Computed values

β-Nb3Br8 by B3LYP (remark: it relaxed far from the starting structure) -> lattice parameter a 7.237 Å, c 64.212 Å [experiment: a = 7.08, c = 38.975 Å (β)]
monoclinic MoAg2I4O14 (C2/c) by r²SCAN+D4 -> lattice parameter a 12.497 Å, unit-cell parameter b 5.635 Å, c 17.385 Å, unit cell parameter beta 99.35 degrees